DFT results

[HSE06] ZrSiO4 in I4_1/amd, #141, Mg_{i} defect (remark: this charge state isn't settled): nearest-neighbour Mg–O distance, charge state -1 = 1.88 Å
[HSE06] rhombohedral LaAlO3, Mg_{Al} defect: nearest-neighbour Mg–O distance, charge state +1 = 1.95 Å, off-center displacement of Mg (charge state +1) = 0.06 Å, nearest-neighbour Mg–O distance, charge state 0 = 1.98 Å, off-center displacement of Mg (charge state 0) = 0.03 Å, nearest-neighbour Mg–O distance, charge state -1 = 2.00 Å, off-center displacement of Mg (charge state -1) = 0.00 Å